r²SCAN predicts that ZnTi6N4 (Cmcm, no. 63) has a formation energy of -1.53 eV per atom.

r²SCAN+rVV10 predicts that CuInHfSe3 (Cmcm, no. 63) has a formation energy of -0.93 eV per atom.

r²SCANh gives Zn5Sn4Ta2O18 (R-3, no. 148) a formation energy of -2.00 eV per atom.

HSE predicts that In4TeSe5 (Imma) has a calculated minimum vertical gap between the valence and conduction bands of 0.38 eV.

the study of adsorption in HSE06+D4 (starting from r²SCAN's structures) predicts that Mg2Ti9N10(0001) (P-3m1, no. 164) has a ΔE_ads of Cl (HSE06-D4) of -2.34 eV, an OH adsorption energy (HSE06+D4) of -2.21 eV and an E_ads(Cl) − E_ads(OH) (HSE06+D4) of -0.13 eV.

r²SCAN predicts that SiAs2 (silicon diarsenide) (Pnma, no. 62) has a density of 4.02 g/cm³, a signed distance to the hull of all other phases (positive above) of -33 meV atom⁻¹ and a cohesive energy (E_coh) of 3.58 eV per atom. As measured, SiAs2 (Pbam) has a density of 4.3 g/cm³.

r²SCAN gives ZrMnSi (P-62m, no. 189) a density of 5.92 g/cm³, a signed distance to the hull of all other phases (positive above) of 10 meV atom⁻¹, a cohesive energy (E_coh) of 5.29 eV per atom and a total DOS at the Fermi energy of 0.40 per eV per atom.

r²SCAN gives Mg4Si7O18 (Cccm) a magnetic moment of 0.00 Bohr magnetons per atom.